DFT results

DFT-r2SCAN gives Ga2HfZrP4F2 (Imm2) a volume of 19.1 Å3/atom. PET-OMat-S (machine-learned potential) gives hexagonal TaNbP2 (tantalum niobium phosphide) (P-6) a volume of 18.2 Å3/atom.